Simulation summary

rock-salt hafnium(III) nitride (Fm-3m) / r2SCAN+rVV10 / bulk modulus: 297 GPa [experiment: bulk modulus = 306 GPa (rock salt)]
KNa2Cl3 (Immm), +3% [100] uniaxial strain, lateral dimensions fixed / GGA-PBEsol / energy difference ΔE with respect to the unstrained lattice: 1.641 meV per atom / applied uniaxial stress (σ > 0 for tension): 1.101 GPa
rock-salt stannous selenide (Fm-3m) / MACE-MPA-0 (machine-learned potential) / G_VRH: 19.92 GPa / VRH-averaged elastic modulus E: 52.46 GPa / elastic tensor component C11: 109.2 GPa / elastic tensor component C12: 16.87 GPa / elastic tensor component C44: 10.43 GPa / ν_VRH: 0.317 [experiment: SnSe (Pnma): Young's modulus = 26.4 GPa (ultrasonic pulse echo), Poisson's ratio = 0.37 (ultrasonic pulse echo); SnSe (α, Pnma): shear modulus = 16 GPa]
Ag2TaNbO6 (P4/m) / GGA-PBEsol / cell volume per atom: 12 Å³/atom